Computed values

With DFT (PBEsol), we obtain for Al segregated to the coincidence interface between W(001) and TiN(001) (areal solute density 1/0.80 nm⁻², commensurate 8:9 surface cells, θ = 45°, ε(TiN) = -0.2%, -0.2%) (remark: not checked against measurements; an idealized interface, with no sites tried inside the TiN) a minimum segregation energy over all sites, relative to a substitutional site in bulk W (negative if bound) of -0.91 eV.
With DFT (PBEsol), we obtain for silicon at the Σ5 (001) twist grain boundary in body-centered cubic tungsten (Γ = 1/1.00 atoms/nm²) (remark: the same calculation in r2SCAN missed its lab check) a minimum segregation energy over all sites, relative to a substitutional site in bulk W (negative if bound) of -1.41 eV.